{"compound": "SiO₂(101) (α-cristobalite, 4.9 single silanols/nm²)", "system": "band of the O-H stretch of hydrogen-bonded OH bonded to Hf and Si (one mode per cell) at the reacting site after the step O-H* + HfBr4 → O-HfBr3* + HBr, slab model with a cell area of 1.6 nm²", "method": "r2SCAN+rVV10", "remark": "such values missed their lab check in r2SCAN+rVV10; the product may have lower forms; rough for a hydrogen-bonded group", "Morse estimate of the anharmonic vibrational wave number [cm^-1]": 3297}
{"compound": "β-Si₃N₄(0001) surface terminated with 6.0 NH₂ and 6.0 NH per nm²", "system": "band of the N-H stretch of hydrogen-bonded NH2 bonded to two Si (the lower in wavenumber of 2 such; one mode per cell) at the reacting site after the step N-H* + MoCl5 → N-MoCl4* + HCl, slab model with a cell area of 1.5 nm²", "method": "r2SCAN+rVV10", "remark": "such values missed their lab check in r2SCAN+rVV10; the product may have lower forms; rough for a hydrogen-bonded group", "Morse estimate of the anharmonic vibrational wave number [cm^-1]": 2666}